Formula & Symmetry & Theory & Formation energy [eV atom⁻¹] & experiment \\
\hline
O$_{20}$Ta$_3$V$_5$ & No. 75 & r²SCAN+U & -2.63 & - \\
lead polonide & No. 194 & r²SCAN+rVV10 & -0.23 & - \\
AgSe & No. 166 & r2SCAN & -0.01 & - \\
CTeY$_2$ & No. 166 & r²SCAN+rVV10 & -1.11 & - \\
δ-ZrH2 & Fm-3m & r2SCAN & -0.63 & ZrH2 (I4/mmm): formation enthalpy = -169 kJ/mol, or -0.5839 eV/atom (single crystal, 298 K) \\
Mo$_2$N$_3$Na & No. 194 & r²SCAN+rVV10 & -0.71 & - \\
Hf$_2$O$_{16}$Ta$_2$ZnZr$_3$ & No. 1 & r2SCAN & -3.36 & - \\
antimony trisulfide & No. 166 & r²SCAN+rVV10 & -0.24 & Sb2S3 (Pnma): formation enthalpy = -157.7 kJ/mol, or -0.3269 eV/atom (298 K) \\
LaSSbTh & No. 160 & rev-vdW-DF2 & -1.58 & - \\
Fe$_2$Zn & No. 139 & r2SCAN & 0.05 & - \\
Ge$_9$Pd$_{25}$ & No. 147 & r2SCAN & -0.44 & - \\
GeSn$_2$ & No. 138 & r2SCAN & 0.04 & - \\
Ge$_2$Mn$_5$O$_{20}$Ti$_3$ & No. 10 & r²SCAN+U & -2.28 & - \\
LiSTl & No. 129 & PBEsol & -0.80 & - \\
La$_6$Te$_8$Tl & No. 225 & r²SCAN+rVV10 & -1.67 & - \\
Au$_3$Cr$_7$O$_{12}$ & No. 189 & r²SCAN+U & -1.88 & - \\